LaPd2Al4 in Pnma by r2SCAN -> formation energy from the elements -0.8 eV/atom
CaMnGa3 in I-4m2 by r2SCAN -> formation energy from the elements -0.4 eV/atom
Na2CuP2O7 in P21/c by r2SCAN+U -> formation energy from the elements -2.3 eV/atom
ordered Ba₀.₅Sr₀.₅CuO₂ in Amm2 by r2SCAN+U -> formation energy from the elements -1.9 eV/atom
CuFeCr4Se4S4 in F-43m by r2SCAN -> formation energy from the elements -0.8 eV/atom
PtCs₄P₂ in R3̄m by r2SCAN+rVV10 -> formation energy from the elements -0.5 eV/atom
CsAuS₂O₈ in P2₁/c by r2SCAN -> formation energy from the elements -1.3 eV/atom
ordered ScTe₀.₅Se₀.₃₇₅S₀.₁₂₅ in R3̄m by r2SCAN -> formation energy from the elements -1.6 eV/atom